Computed values

Compound; Space group; Case; Theory; Magnetic moment per atom [Bohr magnetons per atom]
hexagonal ReS4W; P-6m2, #187; at p = 4.5 GPa; r2SCAN+rVV10; 0.12